Simulation summary

transition-state theory on rev-vdW-DF2//r²SCAN+rVV10 (no better than guessing on published processes) run on clean W(110) vs. amorphous SiO2 with 4.1 OH/nm², initial uptake of dichlorobis(cyclopentadienyl)hafnium after the inhibitor aniline (100 Pa; a layer with a one-molecule gap in each cell wherever it stays), under 10 Pa of precursor (remark: this method missed its lab check on sticking probabilities; first steps on ideal surfaces, not a film's selectivity; one patch of a glass that a learned potential made; the limits are for a further step that takes 1 s or no time; the reference surface relaxed to a lower form; the slab has a lower form; this approach missed its lab check on selectivity; uptake on SiO2 may be too low; uptake on W(110) may be too high) finished: lower limit of log10 of the uptake rate on W(110) over that on SiO2 (250 °C) = 2.1, lower limit of log10 of the uptake rate on W(110) over that on SiO2 (350 °C) = -0.1, upper limit of log10 of the uptake rate on W(110) over that on SiO2 (250 °C) = 4.5, upper limit of log10 of the uptake rate on W(110) over that on SiO2 (350 °C) = 4.9